Simulation summary

formula, space group, case, theory, lattice constant a [Å], lattice constant b [Å], lattice constant c [Å], mean distance from the doped site to its 4 nearest neighbours [Å], change in volume per atom [%]
Cu2CdSiSe4, Pmn21, "Bi substituting for Si, 1 in 4", DFT (r2SCAN), 8.096, 6.916, 6.647, 2.737, 3.801